Q: What does DFT (PBEsol) give for BaNbO$_{6}$Ta [Cm]?
A: The static dielectric constant κ is 15.7.